| compound | space group | theory | result |
|---|---|---|---|
| ThTe₂Cl₂ | #12 | r2SCAN+rVV10 | interband imaginary permittivity ε″ at 3 eV 2.7; interband imaginary permittivity ε″ at 5 eV 4.2 |
| RbNi₂Te₃ | #164 | r2SCAN+rVV10 | nearest-neighbour bond length d(Ni–Te) 2.50 Å; nearest-neighbour bond length d(Rb–Ni) 3.36 Å |
| TiV₈Mo₃ | #156 | r²SCAN | principal component of the electric field gradient at the titanium site 0.80 ×10²¹ V/m²; EFG asymmetry parameter η at the Ti site 0.00; magnitude of e²qQ/h at the Ti site 4.78 MHz; max. NQR freq. (Ti) 1.02 MHz |
| Ba₅Ca₄ | #139 | r²SCAN | average atomic basin volume of barium from Bader analysis 51.9 Å³; average atomic basin volume of calcium from Bader analysis 61.5 Å³ |